{"compound": "Mo(Si) Σ3 (112)/[1-10] symmetric tilt grain boundary, bcc Mo host with Si at the boundary", "system": "A = 0.73 nm² per solute", "method": "DFT (r2SCAN)", "remark": "this method missed its lab check", "segregation energy from a substitutional site in bulk Mo (negative if bound) (most stable site) [eV]": -0.19}